Calculations on the calcium aluminum iron oxide Ca6AlFeO2 (No. 225) with DFT (PBEsol) yield a cell volume per atom of 21.6 A^3/atom.
Calculations on LaIrRhO6 (P312) with MACE-MPA-0 (machine-learned potential) (remark: not the ground state) yield a cell volume per atom of 13.8 A^3/atom.
With r2SCAN+SOC, we obtain for NbPt4Pd2 intermetallic (No. 12) a cell volume per atom of 15.3 A^3/atom.
Calculations on K1 Mg1 Rb1 Sn1 Te4 (No. 23) with DFT (r2SCAN) yield a cell volume per atom of 36.1 A^3/atom.
Calculations on YNiIn (P-62m) with DFT (PBEsol) yield a cell volume per atom of 19.4 A^3/atom.
Calculations on the strontium gold antimonide Sr2Au2Sb (No. 127) with DFT (PBEsol) yield a cell volume per atom of 26.6 A^3/atom.
With hybrid DFT (HSE06), we obtain for barium copper sulfide fluoride (No. 129) a cell volume per atom of 19.2 A^3/atom.
With MACE-MPA-0 (machine-learned potential), we obtain for AgPtCuAl5 intermetallic (No. 63) a cell volume per atom of 15.4 A^3/atom.
Calculations on Hf3TiMo4N4 (I4mm) with r2SCAN+D3(BJ)-ATM yield a cell volume per atom of 12.8 A^3/atom.
With PET-MAD-S 1.6 (machine-learned potential), we obtain for K1 La1 S1 Se1 (No. 160) a cell volume per atom of 30.5 A^3/atom.
Calculations on Th2Pd2In intermetallic (No. 127) with PET-MAD-S 1.6 (machine-learned potential) yield a cell volume per atom of 24.0 A^3/atom.
With PET-MAD-S 1.6+D3(BJ) (machine-learned potential), we obtain for As1 In4 K4 P3 (No. 1) a cell volume per atom of 28.9 A^3/atom.